First-principles data

formula  symmetry  system  method  remark  isotropic ¹⁷⁷Hf hyperfine coupling a [MHz]  axial ¹⁷⁷Hf hyperfine coupling b (A∥ = a + 2b) [MHz]
ordered Hf₀.₅Zr₀.₅O₂  Pc  F incorporated on the O sublattice next to La incorporated on the Hf sublattice (F(O)–La(Hf)), polar orthorhombic phase, Hf and Zr in alternate (001) planes, charge +1, spin 1/2, on the O site with 1 Hf and 2 Zr at a mean 2.11 Å, about C1 symmetry, nucleus: Hf with 7 O at 2.02 to 2.27 Å, 2.1 Å from the atom with the most spin  r²SCAN on HSE06 geometries  a lower, rearranged state exists; the isotropic part lacks core polarization  -22.2  -0.79
baddeleyite-type hafnia  -  Os incorporated on the Hf sublattice (Os(Hf)), charge 0, spin 1, about C1 symmetry, nucleus: Hf with 7 O at 2.04 to 2.22 Å, 3.17 Å from the atom with the most spin  DD-PBE0 on HSE06 geometries  hardly checked against measurements for such a metal; the isotropic part lacks core polarization  11.6  0.48
hafnium silicate  I4₁/amd  Si-on-Hf antisite defect next to H in an interstitial position (Si(Hf)–Hᵢ), charge +2, spin 1/2, about C1 symmetry, nucleus: Hf with 8 O at 2.05 to 2.56 Å, 2.15 Å from the atom with the most spin  HSE06  the isotropic part lacks core polarization  -16.3  0.59